Calculated properties

Calculations on a neutral P vacancy (site 4 of 7) in In2Ga2Al3P7 (R3m) (42-atom cell) with LDA (remark: doubtful) yield a net spin magnetic moment per cell of 0.000 μB and a maximum site-projected spin moment of 0.000 μB. Calculations on Sb on the Te site (next to 1 Cd and 3 Zn) in MgCd₂ZnTe₄ (R3m, no. 160) (1 in 16) with LDA (remark: doubtful) yield a net spin magnetic moment per cell of 0.000 μB and a maximum site-projected spin moment of 0.000 μB. Calculations on a neutral I vacancy in Rb₃OI (P6₃/mmc, no. 194) (30-atom cell) with r²SCAN yield a net spin magnetic moment per cell of 1 μB and a maximum site-projected spin moment of 0.007 μB. Calculations on Cd on the Ni site in BaNiO₃ (P6₃mc, no. 186) (1 in 6) with SCAN+rVV10 yield a net spin magnetic moment per cell of 1.999 μB and a maximum site-projected spin moment of 0.245 μB. Calculations on Mn substituting for In in wurtzite InN (P63mc) (12.5% Mn) with HSE06 yield a net spin magnetic moment per cell of 4 μB. Calculations on Ir on the Co site in TiCoNiZn (F-43m, no. 216) (1 in 8) with PBEsol (remark: doubtful) yield a net spin magnetic moment per cell of 0.666 μB and a maximum site-projected spin moment of 0.162 μB. Calculations on P on the Se site in antifluorite Na₂Se (Fm-3m, no. 225) (1 in 8) with BLYP yield a net spin magnetic moment per cell of 1 μB and a maximum site-projected spin moment of 0.684 μB. With r2SCAN+D3(BJ), we obtain for Cd on the Bi site (site 2 of 3) in nevskite (BiSe) (P-3m1, no. 164) (1 in 18) (remark: doubtful: the moment doesn't fit the electron count, so bands are partly filled on this k-mesh) a net spin magnetic moment per cell of 0.556 μB and a maximum site-projected spin moment of 0.054 μB.